Computed values

compound; symmetry; case; method; remark; result
HfV₂Ga₄; I4/mmm, no. 139; (101) surface, 12.0 Å thick film; vdW-DF3-opt1; -; electronic density of states near the Fermi level (within about 0.2 eV) 0.671 states/eV per atom
PtZn3; Pmmn; (100) surface, 4.4 Å film; r²SCAN+SOC; -; electronic density of states near the Fermi level (within about 0.2 eV) 0.375 states/eV per atom
IrZn2Ge; P63/mmc; (0001) surface, 8.2 Å film; r²SCAN; -; electronic density of states near the Fermi level (within about 0.2 eV) 0.223 states/eV per atom
Ge2Te3; R-3m; -; mBEEF; -; electronic density of states near the Fermi level (within about 0.2 eV) 0.521 states/eV per atom
Pd₈In; I4/mmm, no. 139; (110) surface, 17.6 Å thick film; LDA; -; electronic density of states near the Fermi level (within about 0.2 eV) 1.279 states/eV per atom
Bi₂SbTe; R3̄m, no. 166; -; HSEsol; -; "electronic density of states near the Fermi level (within about 0.2 eV) 0.584 states/eV per atom; average band velocity magnitude at EF 10.97 10⁵ m/s"
Ti₂Sn₃Se₁₀; C2/m, no. 12; 2D form, 1 ML; rVV10; doubtful; electronic density of states near the Fermi level (within about 0.2 eV) 0.236 states/eV per atom
Ba₃Pd₃Cu; -; (001)-oriented slab, thickness t ≈ 15 Å (ordered-cell indices); PBEsol; -; electronic density of states near the Fermi level (within about 0.2 eV) 0.344 states/eV per atom
Co₂AgAl₄; R3̄m, no. 166; (112̄0) surface, 7.0 Å thick film; MS0; -; "electronic density of states near the Fermi level (within about 0.2 eV) 0.401 states/eV per atom; near-EF spin polarization 1.46 %; highest spin moment of any atom 1.576 Bohr magnetons"
PdAu₄Al; Amm2, no. 38; -; LDA; -; electronic density of states near the Fermi level (within about 0.2 eV) 0.339 states/eV per atom
CaNi₂SiAs; I4mm, no. 107; -; HSE06; -; electronic density of states near the Fermi level (within about 0.2 eV) 0.431 states/eV per atom
Fe7Ni3; -; (100) film, about 13 Å thick ({110} on the underlying cubic axes), with Co for the outermost Fe; HSE06; -; "electronic density of states near the Fermi level (within about 0.2 eV) 0.379 states/eV per atom; near-EF spin polarization -42.60 %; highest spin moment of any atom 3.213 Bohr magnetons"
rock-salt gallium phosphide; -; (001) surface, 12.7 Å thick film; rSCAN; -; electronic density of states near the Fermi level (within about 0.2 eV) 0.552 states/eV per atom
La₂Cr₂CSi₂; I4/mmm, no. 139; (100) surface, 6.0 Å thick film; HSE06; doubtful; electronic density of states near the Fermi level (within about 0.2 eV) 0.311 states/eV per atom
Pt₃Sn; P6₃/mmc, no. 194; -; r²SCAN+SOC; -; electronic density of states near the Fermi level (within about 0.2 eV) 0.445 states/eV per atom
PtPd₃Au₂; P4/mmm, no. 123; -; vdW-DF3-opt1; -; electronic density of states near the Fermi level (within about 0.2 eV) 1.281 states/eV per atom
ZrFe₆Ge₆; P6/mmm, no. 191; (101̄1) surface, 7.6 Å thick film; PBEsol; not the ground state; "electronic density of states near the Fermi level (within about 0.2 eV) 0.917 states/eV per atom; near-EF spin polarization -21.08 %; highest spin moment of any atom 1.971 Bohr magnetons"
BaPt₂Zn₄; -; (100)-oriented slab, thickness t ≈ 8 Å (ordered-cell indices), Ga substitution at the outermost Zn sites; GAM; -; electronic density of states near the Fermi level (within about 0.2 eV) 0.386 states/eV per atom
SrLa₂P; R3m, no. 160; -; r²SCAN; -; "electronic density of states near the Fermi level (within about 0.2 eV) 1.356 states/eV per atom; average band velocity magnitude at EF 1.978 10⁵ m/s"
La₂Ru₂Ga₂C; C2/m, no. 12; -; PBEsol; -; "electronic density of states near the Fermi level (within about 0.2 eV) 0.576 states/eV per atom; polycrystalline shear modulus in the Voigt-Reuss-Hill approximation 38.02 GPa; modulus of elasticity (Hill average) 99.72 GPa; polycrystalline Poisson's ratio ν (Hill average) 0.312; longitudinal sound speed in the polycrystalline material 4.212 km/s; polycrystalline shear wave velocity 2.204 km/s"
La₅IrGa₂; Pbam, no. 55; (100) surface, 15.8 Å thick film; HSE06; -; electronic density of states near the Fermi level (within about 0.2 eV) 0.778 states/eV per atom
Sr₂Pd₂Zn₃; C2/m, no. 12; (010) surface, 10.3 Å thick film; LDA; -; electronic density of states near the Fermi level (within about 0.2 eV) 0.422 states/eV per atom
Ba2SrMg; P4/mmm; (110) surface, 18.3 Å film; r²SCAN+SOC; doubtful; electronic density of states near the Fermi level (within about 0.2 eV) 1.290 states/eV per atom
YSc2Te4; C2/m; (001) surface, 12.8 Å film; PBEsol; -; electronic density of states near the Fermi level (within about 0.2 eV) 0.583 states/eV per atom
ErMn2Si2; I4/mmm; (100) surface, 3.8 Å film; r²SCAN; doubtful; electronic density of states near the Fermi level (within about 0.2 eV) 0.760 states/eV per atom
Ir2Ni; Immm; -; HSE06; -; "electronic density of states near the Fermi level (within about 0.2 eV) 0.798 states/eV per atom; average band velocity magnitude at EF 4.868 10⁵ m/s"
TaRhP; Pnma, no. 62; (001) surface, 3.6 Å thick film; vdW-DF2; -; electronic density of states near the Fermi level (within about 0.2 eV) 0.788 states/eV per atom
YCu₂Si₂; I4/mmm, no. 139; (100) surface, 7.9 Å thick film; r²SCAN+SOC; -; electronic density of states near the Fermi level (within about 0.2 eV) 0.383 states/eV per atom
TiTaIr2; P4/mmm; (110) surface, 4.1 Å film; HISS; -; electronic density of states near the Fermi level (within about 0.2 eV) 0.777 states/eV per atom
Ag4Al3; -; (100) film, about 11 Å thick ({211} on the underlying cubic axes), with Hg for the outermost Ag; r²SCAN; doubtful; electronic density of states near the Fermi level (within about 0.2 eV) 0.249 states/eV per atom
Ir₂NiGe₄; -; (001)-oriented slab, thickness t ≈ 11 Å (ordered-cell indices); MS1; -; electronic density of states near the Fermi level (within about 0.2 eV) 0.495 states/eV per atom
MgRhSi₂; Cmcm, no. 63; (010) surface, 13.4 Å thick film; HSE12s; -; electronic density of states near the Fermi level (within about 0.2 eV) 0.234 states/eV per atom